At the HSE06-D3(BJ)//r²SCAN+rVV10 level, the etch step (*O)3SiBr + HCl(g) → (*O)3SiCl + HBr(g) (HCl replacing Br) on hydroxylated α-cristobalite SiO2(101) (4.9 OH/nm², single silanols) (simulation box with 1.63 nm² in-plane area) shows a computed band gap of the thin slab before the reaction step, including surface states of 7.19 eV, a vacuum-aligned HOMO level of the starting slab of -8.63 eV, a lowest unoccupied orbital energy of the initial slab on the absolute vacuum scale of -1.44 eV, a computed Eg of the thin slab at the TS, surface states included of 5.56 eV, a computed gap between the highest occupied and lowest unoccupied levels of the thin slab, surface states included, after the step and loss of any gaseous product of 7.70 eV and a vacuum-referenced energy of the slab's highest occupied state after reaction and desorption of any volatile product of -9.12 eV. According to HSE06-D3(BJ)//r²SCAN+rVV10, the etch step (*Si)(*SiH)2SiF + H2O(g) → (*SiH)2SiF(OH) + *SiH (H2O breaking the Si-Si back bond) on Si(110):H (1 H per top Si) (simulation box with 1.25 nm² in-plane area) (remark: its k-points omit Γ, so the gap may be too wide) has a computed band gap of the thin slab before the reaction step, including surface states of 2.51 eV, a vacuum-aligned HOMO level of the starting slab of -5.69 eV, a lowest unoccupied orbital energy of the initial slab on the absolute vacuum scale of -3.18 eV, a computed Eg of the thin slab at the TS, surface states included of 2.41 eV and a computed E_gap (thin slab, incl. surface states, products adsorbed) of 2.55 eV. According to r²SCAN+rVV10, the etch step *NH + HF(g) → F (on 1 Si) + *NH-H (HF splitting its H-F bond; once the site has reacted with 1 HF) on pristine (10-10) facet of β-phase Si3N4 (simulation box with 1.32 nm² in-plane area) (remark: the surface is metastable, as it has a lower form) has a computed band gap of the thin slab before the reaction step, including surface states of 1.81 eV, a computed Eg of the thin slab at the TS, surface states included of 1.77 eV and a computed E_gap (thin slab, incl. surface states, products adsorbed) of 1.90 eV. At the HSE06-D3(BJ)//r²SCAN+rVV10 level, the etch step (*Ge)2(*GeH)GeF + HCl(g) → (*Ge)2GeClF + *GeH2 (HCl breaking the Ge-Ge dimer bond) on Ge(100)-2×1 with the dangling bond of every dimer atom saturated by one H (simulation box with 1.28 nm² in-plane area) (remark: its k-points omit Γ, so the gap may be too wide) shows a computed band gap of the thin slab before the reaction step, including surface states of 1.75 eV, a vacuum-aligned HOMO level of the starting slab of -5.40 eV, a lowest unoccupied orbital energy of the initial slab on the absolute vacuum scale of -3.65 eV, a computed Eg of the thin slab at the TS, surface states included of 1.45 eV and a computed E_gap (thin slab, incl. surface states, products adsorbed) of 1.83 eV.